First-principles data

Pb7Se3Te4 (space group P1), neutral vacancy on the Te sublattice (site 3 of 4), 42-atom cell, from the pure elements by r2SCAN => energy of formation 2.3 eV
GaGeS3 (space group P-31m) by M06-SX => calculated band gap Eg 2.3 eV
rock-salt SnTe (space group Fm-3m), P substituting for Sn, 1 in 16 by HSE06 => calculated largest energy gap near the Fermi level 0.307 eV, calculated energy of the lowest unoccupied state relative to the highest occupied state 0.000 eV; vs measured: undoped SnTe (NaCl type, Fm-3m): band gap 0.18 eV (300 K)
ordered Mg0.125Cd0.75Zn0.125Se (space group I-4m2), neutral H in an interstitial position, 32-atom cell, from the pure elements by vdW-DF3-opt2 (remark: doubtful: it includes the strain energy of another functional's geometry) => energy of formation 1.5 eV
VMnFeCo (space group F-43m), (110) surface, 4.0 Å film by PBEsol (remark: doubtful) => γ_surf 2.8 J/m^2
Fe3GaBa8Se4 (space group Cm) by HSE06 => magnetization M 0.4 Bohr magnetons per atom
HfBi2FeO6 (space group P2_1/c), (010) surface plane, 6.0 Å film by HSE06 => γ_surf 0.7 J/m^2
BaBi2F12 (space group P-1), O substituting for F (site 4 of 6), 1 in 24 by LDA => net spin magnetic moment per cell 1 μB, highest spin magnetic moment among all atomic sites 0.930 μB
SnZn3Sr2Ge4 (space group P-4m2) by GAM => electronic DOS in a window of about ±0.4 eV centered on the Fermi energy 0.254 states/eV per atom
Al2AuAgO4 (space group C2/m) by AM05 => calculated band gap Eg 1.0 eV
Al2Ga4BP7 (space group R3m), neutral vacancy on the Ga sublattice (site 3 of 4), 56-atom cell, from the pure elements by optB86b-vdW (remark: doubtful: it includes the strain energy of another functional's geometry) => energy of formation 3.9 eV
MoNa2Cl5F (space group Cm) by r2SCAN => mean nearest-neighbour distance of F 1.998 Å, mean nearest-neighbour distance of Cl 2.383 Å
CrInO3 (space group R-3) by HSE06 => a-axis lattice constant 5.223 Å, unit-cell edge length c 14.12 Å, volumetric mass density 6.417 g cm⁻³, mean nearest-neighbour (NN) spacing 2.019 Å, minimum atomic pair distance r_min 2.001 Å
corundum vanadium sesquioxide, Co incorporated on the vanadium sublattice, 1 in 16 by HSE06 => net spin magnetic moment per cell 32 μB, highest spin magnetic moment among all atomic sites 2.633 μB
Zn4Cd2SeTe5 (space group P3m1), neutral vacancy on the Cd sublattice (site 1 of 2), 36-atom cell by r2SCAN => mean outward displacement of first-shell atoms from the defect site -0.302 Å, displacement d_max of the most displaced host atom 0.336 Å
TlLuPo2 (space group R-3m), (11-20) surface plane, 8.8 Å film by PET-MAD-S 1.6 (machine-learned potential) => γ_surf 0.4 J/m^2
Y5Ge2O12 (space group C2/m), F substituting for O (site 3 of 4), 1 in 24 by r2SCAN => electronic DOS in a window of about ±0.4 eV centered on the Fermi energy 0.567 states/eV per atom
AlGa4Pd (space group I4/mcm), Cd incorporated on the Al sublattice, 25% Cd by rVV10 (remark: doubtful) => electronic DOS in a window of about ±0.4 eV centered on the Fermi energy 0.332 states/eV per atom
LaScGa6 (space group P4/mmm), neutral N interstitial, 32-atom cell, from the pure elements by PET-OMat-S (machine-learned potential) => energy of formation 0.1 eV
Co6Hf3B3SiGe2 (space group Fmm2) by r2SCAN+rVV10 => electronic DOS in a window of about ±0.4 eV centered on the Fermi energy 0.438 states/eV per atom, E_mix (ref. HfCo2BSi and HfCo2BGe, both I4mm) 2.934 meV per atom
CuKS (space group Pnma) by LDA => calculated largest energy gap near the Fermi level 2.013 eV, calculated energy of the lowest unoccupied state relative to the highest occupied state 2.013 eV
Ba3NiO4 (space group R-3c), P substituting for O (next to 6 Ba), 1 in 16 by r2SCAN => net spin magnetic moment per cell 9 μB, highest spin magnetic moment among all atomic sites 1.464 μB
InAlPSb (space group R3m) by r2SCAN => ΔHf -0.3 eV/atom
ScRbS2 (space group R-3m), (11-20) surface plane, 9.5 Å film by HISS => calculated band gap Eg 3.2 eV
ordered Sc0.375In0.375Al0.25N (space group P3m1), neutral vacancy on the Sc sublattice, 32-atom cell by PBEsol => net spin magnetic moment per cell 3 μB, highest spin magnetic moment among all atomic sites 0.494 μB
NbTa2O6 (space group P4_2/mnm), (001) surface plane, 13.0 Å film by PBEsol => γ_surf 1.8 J/m^2
AlZnRhIr (space group F-43m), (110) surface plane, 8.4 Å film by r2SCAN => γ_surf 2.2 J/m^2
ZnFrAs (space group P-6m2) by PBEsol => electronic DOS in a window of about ±0.4 eV centered on the Fermi energy 0.074 states/eV per atom
Fe2VSc (space group P4/mmm), (110) surface plane, 8.2 Å film by WC => electronic DOS in a window of about ±0.2 eV centered on the Fermi energy 0.953 states/eV per atom
AgYOSe (space group R-3m) by r2SCAN+rVV10 => CBM effective mass 0.35 m₀
ordered W0.4Mo0.6S1.8Se0.2 (space group Cm) by PET-OMat-S+D3(BJ) (machine-learned potential) (remark: without LO-TO splitting) => ω_max(Γ) 442 1/cm
NiNb2Ge2 (space group C2/m), (100) surface plane, 4.3 Å film by HSE12s => E_vac − EF 4.3 eV